Simulation summary

| crystal | symmetry | case | theory | remark | surface energy γ [J/m2] | experimental value |
|---|---|---|---|---|---|---|
| GdSiZn (11-20) surface | P-6m2 | 4.1 Å thick film | PBEsol | - | 1.5 | - |
| SnGeSb2Te5 | Cm | (010) surface, 6.2 Å film | vdW-DF-cx | doubtful: it includes the strain energy of another functional's geometry | 0.3 | - |
| PtCu4 | R-3m | (10-11) surface, 9.0 Å film | MEAM (force field) | - | 1.4 | - |
| Ga2Al3Sb5 | C2 | (100) surface, 9.7 Å film | PBEsol | - | 0.8 | - |
| zinc-blende indium monophosphide (110) surface | F-43m | 8.3 Å thick film | PBEsol | - | 0.7 | surface energy 0.86 J/m² (single crystal, (110) face, indentation bend fracture) |
| Al2NP (11-20) surface | P3m1 | 3.5 Å thick film | LDA | - | 0.6 | - |
| ordered NiGe0.5Si0.5 (010) surface | P2_1/m | 5.0 Å thick film | LDA | - | 2.0 | - |
| CMo2NTa2 (100) surface | I-4m2 | 6.5 Å thick film | PBEsol | - | 2.4 | - |
| Bi2GeS2Te2 (10-11) surface | R-3m | 3.5 Å thick film | r2SCAN | doubtful: it includes the strain energy of another functional's geometry | 0.3 | - |
| CoF4Mg (010) surface | Cmmm | 13.2 Å thick film | CHGNet 0.3.0 (machine-learned potential) | - | 0.4 | - |
| dipotassium hexafluorotitanate (10-10) surface | P-3m1 | 19.8 Å thick film | SevenNet-0 (machine-learned potential) | - | 0.2 | - |
| Cd2Y (11-20) surface | P6/mmm | 12.4 Å thick film | PBE | - | 1.0 | - |
| PtSi2Ti (100) surface | Pmn2_1 | 6.1 Å thick film | PBE | - | 1.1 | - |
| SrPd2Ge2 | I4/mmm | (100) surface, 8.7 Å film | r2SCAN | doubtful: it includes the strain energy of another functional's geometry | 1.0 | - |
| AgAlTe2 | I-42d | (110) surface, 13.2 Å film | LDA | - | 0.4 | - |
| GaAl3O6 | R-3 | (11-20) surface, 9.7 Å film | PET-MAD-S 1.6 (machine-learned potential) | - | 1.8 | - |